the transition state of the gas-phase silylation Ti(N(CH3)2)4 + SiH2Cl2 → Ti(N(CH3)2)3(SiHCl2) + HN(CH3)2, singlet path, step 2 of 2
functional: ωB97X-D3(BJ)
Ti–N separation for the bond that undergoes scission in the reaction: 2.18 Å
Mayer bond order for the titanium–nitrogen bond that undergoes cleavage in the reaction: 0.47
H–Si separation for the bond that undergoes scission in the reaction: 2.66 Å
Mayer bond order for the hydrogen–silicon bond that undergoes cleavage in the reaction: 0.00
Ti–Si separation for the bond created by the reaction: 3.92 Å
Mayer bond order of the new Ti–Si bond made by the reaction: 0.16

product complex of the gas-phase silylation Ti(N(CH3)2)2Cl2 + Si2H6 → Ti(N(CH3)2)(SiH3)Cl2 + SiH3N(CH3)2, singlet
functional: ωB97X-D3(BJ)
Ti–N separation for the bond that undergoes scission in the reaction: 2.36 Å
Mayer bond order for the titanium–nitrogen bond that undergoes cleavage in the reaction: 0.28
length of the Si-Si bond cleaved in the reaction: 5.39 Å
Mayer BO for the Si-Si bond that undergoes cleavage: 0.00
Ti–Si separation for the bond created by the reaction: 2.51 Å
Mayer bond order of the new Ti–Si bond made by the reaction: 0.99